Formula, Case, Method, Remark, Lower bound of the common logarithm of the H-terminated Si to SiO2 uptake-rate ratio at T = 150 °C, Lower bound of the common logarithm of the H-terminated Si to SiO2 uptake-rate ratio at T = 250 °C, "log10 uptake rate ratio (H-terminated Si/SiO2, 150 °C, upper bound)", "log10 uptake rate ratio (H-terminated Si/SiO2, 250 °C, upper bound)"
Si(100)-(2×1):H with one H per dimer atom versus amorphous SiO2 with 4.1 OH nm⁻², "initial uptake of tricarbonyl(trimethylenemethane)ruthenium after the inhibitor (dimethylamino)trimethylsilane (100 Pa; a full layer wherever it stays), 10 Pa precursor partial pressure", transition-state theory on HSE06-D3(BJ)//r2SCAN+rVV10 (no better than guessing on published processes), "r2SCAN+rVV10 missed its lab check on sticking probabilities; first steps on ideal surfaces, not a film's selectivity; one patch of a glass that a learned potential made; the limits are for a further step that takes 1 s or no time; the reference surface relaxed to a lower form; the slab has a lower form; this approach missed its lab check on selectivity; uptake on H-terminated Si is rough; uptake on SiO2 is rough", 19.3, 16.1, 23.2, 20.0